Computed values

r²SCAN with spin-orbit coupling predicts that lucabindiite (KAs₄O₆Cl) has a valley splitting energy at the top of the valence band with the r2SCAN meta-GGA of 0.000 meV.

r²SCAN with spin-orbit coupling predicts that Hg2 Pb1 S2 Se1 in P1 has a valley splitting energy at the top of the valence band with the r2SCAN meta-GGA of 49 meV.

r²SCAN with spin-orbit coupling gives Ga3 H3 Sn1 Sr2 in P3m1 a valley splitting energy at the top of the valence band with the r2SCAN meta-GGA of 0.000 meV.